## Sn<sub>2</sub>Ge<sub>3</sub>C (space group P3m1)
DFT-PBEsol results
density of states within about 0.4 eV of the Fermi level: 0.159 states/eV per atom